DFT results

Within r2SCAN+rVV10, a BaBr₂(001)/trigonal SiO₂(10-10) junction is found to have a shortest interatomic distance across the interface of 2.26 Å.

a Ta₅B₆(010)/NbRh₃(110) junction was studied in r2SCAN+rVV10, where its shortest interatomic distance across the interface equals 1.87 Å.

P6/mmm BaAg5(10-10) on Pbca PdS2(001) was studied in r2SCAN+rVV10, where its shortest interatomic distance across the interface equals 2.40 Å and its interface dipole equals -1.99 eV.

Within r2SCAN+rVV10, a FePt(001)/YOF(0001) junction is found to have a shortest interatomic distance across the interface of 2.16 Å and an interface dipole of 1.17 eV.

Fm-3m Ir2P(100) on P21/m HfS3(001) was studied in r2SCAN+rVV10, where its shortest interatomic distance across the interface equals 2.29 Å and its interface dipole equals 0.23 eV.

P6/mmm AlB2(10-12) on Fdd2 Sr3As4(010) was studied in r2SCAN+rVV10, where its shortest interatomic distance across the interface equals 2.06 Å and its interface dipole equals 1.56 eV.

a Fe₄N(110)/Ga₂AsP(100) [zincblende (110)] junction was studied in r2SCAN+rVV10, where its shortest interatomic distance across the interface equals 2.31 Å and its interface dipole equals -0.81 eV.

Within r2SCAN+rVV10, Fm-3m Ir2P(110) on I-42d CuBSe2(101) is found to have a shortest interatomic distance across the interface of 2.27 Å and an interface dipole of 0.71 eV.

I4/mmm ZrH2(101) on Pmn21 Cu3AsS4(110) was studied in r2SCAN+rVV10, where its shortest interatomic distance across the interface equals 2.39 Å and its interface dipole equals -1.15 eV.

Within r2SCAN+rVV10, a TiAl(110)/AlInAs₂(100) [zincblende (110)] junction is found to have a shortest interatomic distance across the interface of 2.60 Å and an interface dipole of -0.19 eV.

Within r2SCAN+rVV10, I4/mmm TiAl3(112) on Pnma GdAlO3(001) is found to have a shortest interatomic distance across the interface of 1.85 Å and an interface dipole of 1.01 eV.

Fm-3m NiSi2(110) on R-3m Ba2NF(10-14) was studied in r2SCAN+rVV10, where its shortest interatomic distance across the interface equals 1.72 Å and its interface dipole equals 3.29 eV.

Within r2SCAN+rVV10, a MnPt(110)/BiF₃(101) junction is found to have a shortest interatomic distance across the interface of 1.97 Å and an interface dipole of -0.86 eV.

Within r2SCAN+rVV10, a Sc₅Si₃(0001)/K₂PtCl₄(100) junction is found to have a shortest interatomic distance across the interface of 2.49 Å and an interface dipole of 0.21 eV.

Within r2SCAN+rVV10, a Cu(111)/Nd₂O₂Se(0001) junction is found to have a shortest interatomic distance across the interface of 2.13 Å and an interface dipole of 1.49 eV.

a TmAu(110)/CsBr(110) junction was studied in r2SCAN+rVV10, where its shortest interatomic distance across the interface equals 3.01 Å and its interface dipole equals 2.03 eV.